- 3C-SiC [F-43m], B on C's site, net spin 1 μB at charge 0 and 0 μB at charge -1: DD-r2SCAN (remark: such values missed their lab check) emission width at 0 K (electron capture at charge 0) 0.46 eV
- diamond cubic Si [Fd-3m], Pt on Si's site next to Se on Si's site, net spin 0 μB at charge +2 and 1 μB at charge +1: r2SCAN (remark: such values missed their lab check) emission width at 0 K (electron capture at charge +2) 0.06 eV